crystal  system  method  remark  result
NH2⁻ formation via Zn atom loss upon electron attachment to gas-phase Zn(NH2)  -  CCSD(T)//ωB97X-D3(BJ)  not checked against measurements  thermochemical threshold energy at 0 K 0.33 eV
Y-doped polar orthorhombic Hf0.5Zr0.5O2 (Pca2₁) with Y on 6.25% of cation sites and charge-compensating vacancies on 1.56% of O sites  (001) layer under equibiaxial strain of -1%, one Hf15Zr15Y2O63 special quasi-random cell, domain-wall-free switching with interchange of spacer and polar sublayers  HSE06 on r²SCAN+rVV10 geometries  -  calculated band gap (at the transition state) 5.20 eV